Calculated properties

Within RPBE ΔSCF on r²SCAN+rVV10 geometries, a surface Co atom (bonded to 9 Co, and to O of the adsorbate; 0.1 Å above the adsorbate-free surface's top heavy atom; one of 3 alike) beside adsorbed atomic O on bare Co(0001) slab (adsorbed at a surface density of 1.19 × 10¹⁴ per cm²) (remark: its calibration, in a metal, may not carry over; about the mean of a spin-split line) is found to have a Co 2p3/2 core-level binding energy relative to EF (calibrated against one experimental peak) of 778.31 eV. Within ωB97M-V//ωB97X-D3(BJ), the gas-phase dissociative electron attachment e⁻ + MoCl2 → MoCl + Cl⁻ (remark: not checked against measurements) is found to have a thermodynamic threshold energy at 0 K of 0.35 eV. Ba on Si's site in 3C-SiC (space group F-43m) was studied in DD-RSH-CAM, where its r_min(Ba–C), charge state q = -1 equals 2.32 Å and its Ba off-site displacement, q = -1 equals 0.23 Å. Within harmonic transition-state theory on RPBE//rev-vdW-DF2, loss of a C atom from CH₂C* to the Rh(211) surface, leaving CH₂* + C* is found to have a decadic logarithm of the forward rate coefficient in s⁻¹ at 200 °C of 0.0, a decadic logarithm of the forward rate coefficient in s⁻¹ at 300 °C of 2.3, a decadic logarithm of the forward rate coefficient in s⁻¹ at 400 °C of 3.9 and a 300 °C reverse rate constant per site at unit coverages, log10(k/s⁻¹) of 1.0. Within HSE06 (relaxed in HSE06), O_i in a-In-Ga-Zn-O (In:Ga:Zn = 2:1:3) (at a site where it rests at charge 0 as a peroxide ion, with O bonded to In at 2.16 Å, In at 2.25 Å, In at 2.29 Å, and O bonded to Zn at 2.07 Å, Zn at 2.10 Å, Fermi level at the conduction band minimum, against ½O2) (remark: a learned potential made the glass; not checked against measurements, and a related check on crystals missed; one site in one model; includes a lasting rearrangement of the glass) is found to have an energy required to form the defect in charge state -2 of -0.60 eV. Within one-shot HSE06 on r²SCAN+rVV10 orbitals and geometries, an isolated slab with 6 metal-atom layers built from bulk P21/c HfO₂ in the (100) orientation (Cl substituted for O at 2 Cl per O, 1 O replaced per 27 Å² on each face) (remark: not checked against measurements) is found to have a surface energy σ (mean of both faces, relative to the crystal and free HCl and H2O at 0 K) of 1.1 J m-2, an E − E_ref (ref.: bulk monoclinic P21/c with isolated HCl and H₂O at 0 K) of 306.4 meV per cation, a surface reaction energy for HCl on the bare film, per O swapped for 2 Cl with H₂O eliminated (negative if downhill) of -1.262 eV and an ionization potential change ΔI compared with the bare slab (bulk valence band top to vacuum level, both faces averaged) of 0.68 eV. MoH2(EtCp)2 adsorbed on Mo(110) was studied in detailed balance with unit sticking on optB88-vdW//rev-vdW-DF2 (remark: the same calculation in rev-vdW-DF2 missed its lab check on binding energies), where its log10(k_des/s⁻¹) at 200 °C equals -31.9, its log10(k_des/s⁻¹) at 300 °C equals -23.1 and its log10(k_des/s⁻¹) at 400 °C equals -17.0. Within scalar-relativistic r²SCAN, a neutral Zn atom interacting with a neutral Nb atom in vacuum (lowest-lying electronic state obtained) is found to have a highest occupied molecular orbital energy at a separation of 2.2 Å of -3.45 eV, a highest occupied molecular orbital energy at a separation of 2.4 Å of -3.51 eV and a highest occupied molecular orbital energy at a separation of 2.6 Å of -3.92 eV. Within r²SCAN with HSE06 band edges, a Tiᵢ center in Al₇GaN₈ (space group Cm, monoclinic) (atomically ordered alloy, each species in equilibrium with its pure elemental phase) (remark: a lower state may be missing; not checked against measurements) is found to have a defect formation energy E^f for a mid-gap Fermi level of 5.35 eV and a favored charge state for the Fermi level at the gap center of 2 e. Tricarbonyl(trimethylenemethane)ruthenium adsorbed on a full inhibitor layer of butanal (bound by butanal → C4H7O* + ½ H2; 4.0 per nm²), less one molecule per cell, on bare W(110) (1.48 nm² cell) was studied in transition-state theory on r²SCAN+rVV10 (remark: not checked against measurements; it binds more strongly between the inhibitors; with estimated vibrations), where its molecular desorption activation energy from the local Arrhenius slope at 250 °C equals 1.11 eV, its log10 of the pre-exponential for desorption of the adsorbed molecule without reaction, in s⁻¹, at 250 °C equals 20.8, its lg(k_des/s⁻¹), molecular desorption, T = 150 °C equals 7.6, its lg(k_des/s⁻¹), molecular desorption, T = 250 °C equals 10.1 and its lg(k_des/s⁻¹), molecular desorption, T = 350 °C equals 11.8. Within harmonic transition-state theory on RPBE//rev-vdW-DF2, the elementary step CH₃C* + * → CH₂C* + H* on Ru(0001) is found to have a decadic logarithm of the forward rate coefficient in s⁻¹ at 200 °C of 6.5, a decadic logarithm of the forward rate coefficient in s⁻¹ at 300 °C of 7.5, a decadic logarithm of the forward rate coefficient in s⁻¹ at 400 °C of 8.2 and a 300 °C reverse rate constant per site at unit coverages, log10(k/s⁻¹) of 8.2. gaseous TiCl4(NMe3)⁺ (doublet, in loosely held pieces, cation of: tetrachloro(trimethylamine)titanium) was studied in ωB97X-D3(BJ), where its ZPE correction equals 3.443 eV. The reaction HfCp(OMe)3 → Hf(C5H5)(OMe)2* + OMe* (HfCp(OMe)3 = (cyclopentadienyl)trimethoxohafnium) on amorphous Ta2O5 with 4.7 OH per nm² (1.27 nm² cell) was studied in rev-vdW-DF2//r²SCAN+rVV10 (remark: r2SCAN+rVV10 missed its lab check on barriers; crowded by its periodic images; includes a rearrangement of the surface; one patch of a glass that a learned potential made; the saddle may be that of another motion; the slab has a lower form), where its activation barrier from the adsorbed state equals 0.44 eV. Within B2GP-PLYP-D3(BJ)//ωB97X-D3(BJ), gaseous HfH(vinyl)3 (name: hydridotrivinylhafnium) (remark: not checked against measurements) is found to have a first vertical ionization energy of 9.49 eV, an ionization energy (adiabatic, cation rearranged) of 6.54 eV, an adiabatic electron affinity EA_ad (anion undergoes rearrangement) of 0.27 eV and a vertical detachment energy of the rearranged anion of 0.47 eV. SiHCl3 adsorbed on Ni/Si-terminated NiSi(111) was studied in rev-vdW-DF2 (remark: this method missed its lab check), where its adsorption energy E_ads (negative = bound) equals -0.40 eV and its formation energy referenced to gas-phase HCl, SiH₄ and H₂ equals -2.82 eV. polar orthorhombic (Pca21) Hf₀.₅Zr₀.₅O₂ with C on 6.25% of the cation sites (σ = 0, Hf₁₅Zr₁₅C₂O₆₄ SQS (one configuration), homogeneous P reversal through Pbcm, O anions traversing the metal planes) was studied in r²SCAN+rVV10 (remark: this method missed its lab check; real films switch at far lower fields), where its intrinsic switching field from the maximum slope of the energy path, forward equals 29.3 MV/cm and its Ec,int from the path's maximum slope, backward direction equals 48.7 MV/cm.